First-principles data

trigonal CaI$_{2}$(0001)/cubic SrTiO$_{3}$(110) stack | r2SCAN+rVV10 with HSE06 band edges | VBO (CaI$_{2}$ relative to SrTiO$_{3}$): 0.130 eV | CBO (CaI$_{2}$ relative to SrTiO$_{3}$): 1.07 eV